{"compound": "Cr4CoRh", "space_group": "Pmma", "system": "2 + 2 superlattice", "method": "PBEsol+DMFT", "largest lasting moment of a d shell in the paramagnet [μB]": 0.462, "largest instantaneous moment of a d shell [μB]": 1.938, "mass enhancement of the quasiparticles": 1.432}
{"compound": "monoclinic Fe3Co3Pt2", "space_group": "P21/m", "system": "superlattice period 2 + 2", "method": "PBEsol+DMFT", "largest lasting moment of a d shell in the paramagnet [μB]": 1.906, "largest instantaneous moment of a d shell [μB]": 2.462, "mass enhancement of the quasiparticles": 3.025}
{"compound": "MnCrS4", "space_group": "P-3m1", "system": "2 + 2 superlattice", "method": "PBEsol+DMFT", "largest lasting moment of a d shell in the paramagnet [μB]": 1.321, "largest instantaneous moment of a d shell [μB]": 2.251, "mass enhancement of the quasiparticles": 2.904}
{"compound": "rhombohedral Ti2Ru3BiSb", "space_group": "R3m", "system": "superlattice period 1 + 1", "method": "PBEsol+DMFT", "largest lasting moment of a d shell in the paramagnet [μB]": 0.017, "largest instantaneous moment of a d shell [μB]": 1.563}
{"compound": "orthorhombic FeNi5", "space_group": "Cmmm", "method": "PBEsol+DMFT", "largest lasting moment of a d shell in the paramagnet [μB]": 2.525, "largest instantaneous moment of a d shell [μB]": 2.751}
{"compound": "rhombohedral NaRhSe2", "space_group": "R-3m", "method": "PBEsol+DMFT", "largest lasting moment of a d shell in the paramagnet [μB]": 0.045, "largest instantaneous moment of a d shell [μB]": 1.164}
{"compound": "NdCo2In", "space_group": "Pmma", "method": "PBEsol+DMFT", "largest lasting moment of a d shell in the paramagnet [μB]": 0.644, "largest instantaneous moment of a d shell [μB]": 1.547}
{"compound": "tetragonal Co2PtPdSi2", "space_group": "P-4m2", "method": "PBEsol+DMFT", "largest lasting moment of a d shell in the paramagnet [μB]": 0.193, "largest instantaneous moment of a d shell [μB]": 1.389, "mass enhancement of the quasiparticles": 1.415}
{"compound": "orthorhombic IrCo3", "space_group": "Imm2", "method": "PBEsol+DMFT", "largest lasting moment of a d shell in the paramagnet [μB]": 0.699, "largest instantaneous moment of a d shell [μB]": 1.621, "mass enhancement of the quasiparticles": 2.018}
{"compound": "orthorhombic Mo2Pd3Au3", "space_group": "Pmmm", "system": "superlattice period 1 + 1", "method": "PBEsol+DMFT", "largest lasting moment of a d shell in the paramagnet [μB]": 0.879, "largest instantaneous moment of a d shell [μB]": 2.081, "mass enhancement of the quasiparticles": 1.502}
{"compound": "ZrCr2Se", "space_group": "Cmcm", "method": "PBEsol+DMFT", "remark": "not the ground state", "largest lasting moment of a d shell in the paramagnet [μB]": 0.347, "largest instantaneous moment of a d shell [μB]": 2.044, "mass enhancement of the quasiparticles": 1.364}
{"compound": "FeCoGaGe", "space_group": "P4/nmm", "system": "1 + 1 superlattice", "method": "PBEsol+DMFT", "largest lasting moment of a d shell in the paramagnet [μB]": 0.197, "largest instantaneous moment of a d shell [μB]": 1.682, "mass enhancement of the quasiparticles": 1.434}